{"formula": "wurtzite CdS", "sg": "P63mc", "case": "Bi on Cd's site", "xc": "r2SCAN+rVV10", "closest bismuth–sulfur distance, charge state 0 [angstrom]": 2.70, "displacement of Bi from the lattice site in charge state 0 [angstrom]": 0.70}